Simulation summary

An ordered alloy with B substituting for 1 of 8 Ga atoms in GaN (space group P6₃mc, no. 186) (wurtzite structure, neutral Ga7BN8 cell of symmetry P3m1) was studied in DFT (r2SCAN), where its average lattice parameter a referred to the host unit cell equals 3.115 Å and its average c-axis length normalized to the host unit cell equals 5.055 Å.
Within DFT-PBEsol, an ordered alloy with Ta substituting for 1 of 16 Cu atoms in Cu (space group Fm3̄m, no. 225) (neutral Cu15Ta cell of symmetry Im-3m) is found to have an average lattice parameter a referred to the host unit cell of 3.612 Å.
An ordered alloy with As substituting for 1 of 16 W atoms in W (space group Im3̄m, no. 229) (neutral W15As cell of symmetry Pm-3m) was studied in DFT-PBEsol, where its average lattice parameter a referred to the host unit cell equals 3.148 Å.
An ordered alloy with C substituting for 1 of 8 N atoms in TiN (space group Fm3̄m, no. 225) (neutral Ti8N7C cell of symmetry Fm-3m) was studied in DFT-PBEsol, where its average lattice parameter a referred to the host unit cell equals 4.215 Å.
An ordered alloy with Os substituting for 1 of 16 Ru atoms in Ru (space group P6₃/mmc, no. 194) (neutral Ru15Os cell of symmetry P-6m2) was studied in DFT-PBEsol, where its average lattice parameter a referred to the host unit cell equals 2.693 Å and its average c-axis length normalized to the host unit cell equals 4.254 Å.